Simulation summary

## MgZn₄Se₂Te₃ (R3m, no. 160)
r²SCAN results
computed band gap: 1.15 eV

## stannite Cu₂CdSiTe₄ (I4̄2m, no. 121), +1% biaxial strain in the (110) plane
evGW@r2SCAN results
computed band gap: 0.86 eV

## Y2HfZrN2O4 (C2)
PBEsol results
computed band gap: 2.45 eV

## PbB₂SnO₆ (R3̄, no. 148), +1% uniaxial strain along [0001]
HSE06 results
computed band gap: 4.93 eV